Calculated properties

1. trigonal Al₂C [P3̄m1]: DFT (PBEsol) formation energy from the elements 0.0 eV atom⁻¹
2. monoclinic Al₄InP₂Sb₃ [Cm]: hybrid DFT (HSE06) formation energy from the elements -0.4 eV atom⁻¹
3. tetragonal SnPd₄Mg₅ [P4/mmm]: BEEF-vdW (remark: doubtful: it includes the strain energy of another functional's geometry) formation energy from the elements -0.6 eV atom⁻¹
4. monoclinic CdPb₂SnTe₄ [P2/m]: DFT (PBEsol) formation energy from the elements -0.3 eV atom⁻¹
5. tetragonal FeAl₃La₄C₄N₄ [I4̄2m]: hybrid DFT (HSE06) (remark: doubtful: it includes the strain energy of another functional's geometry) formation energy from the elements -0.5 eV atom⁻¹
6. CeRuSn [C2/m]: SevenNet-l3i5 (machine-learned potential) formation energy from the elements -0.6 eV atom⁻¹
7. rhombohedral SiSbTe₃ [R3̄]: DFT (LDA) (remark: doubtful: it includes the strain energy of another functional's geometry) formation energy from the elements -0.1 eV atom⁻¹
8. orthorhombic Pt₅Sc₂Ge [Pbam]: DFT (LDA) (remark: doubtful: it includes the strain energy of another functional's geometry) formation energy from the elements -1.0 eV atom⁻¹
9. orthorhombic Pt₄Mo₃Nb₃W₆ [Fmm2]: PET-OMAD-S (machine-learned potential) formation energy from the elements -0.1 eV atom⁻¹
10. monoclinic Al₃InP₂As₂ [Cm]: PET-MAD-S 1.6 (machine-learned potential) formation energy from the elements -0.6 eV atom⁻¹
11. orthorhombic Sc₅PS₄ [Immm]: DFT (r2SCAN) formation energy from the elements -2.1 eV atom⁻¹
12. tetragonal TiNaK₂OF₅ [I4mm]: DFT (PBEsol) formation energy from the elements -3.1 eV atom⁻¹